DFT results

Within r2SCAN+rVV10, La₂BiTe in No. 166 is found to have an incompressibility of 57 GPa. Zr₂SiAsPo₂ in No. 115 was studied in r²SCAN, where its incompressibility equals 36 GPa. Mn₃C₂ in No. 167 was studied in r²SCAN, where its incompressibility equals 241 GPa. Within r²SCAN, Y₅S₆ in No. 12 is found to have an incompressibility of 78 GPa.